Computed values

With r2SCAN+rVV10, we obtain for a 4-layer stack of MoSi2N4 in AbBcBbA CaAbAaC AbBcBbA BcCaCcB stacking (sites lettered from the bottom, anions in capitals) (remark: not checked against measurements) a valence band maximum relative to the vacuum above (at Γ) of -5.172 eV, a share of the valence band maximum on layer 1 from the bottom of 6 %, a share of the valence band maximum on layer 2 from the bottom of 86 %, a share of the valence band maximum on layer 3 from the bottom of 7 %, a share of the valence band maximum on layer 4 from the bottom of 0.00 % and a conduction band minimum relative to the vacuum above (at K) of -3.560 eV. With RPBE on rescaled PBEsol geometries, we obtain for the step edge parallel to [001] between (110) terraces of Rh [Fm-3m, No. 225] (unreconstructed, one layer high, from the vicinal (320) surface with terraces 6.7 Å wide) (remark: rough, as it depends on the slab's thickness; such dipoles came out smaller than the few measured ones) a step dipole moment per period (positive if it lowers the work function) of 0.012 D.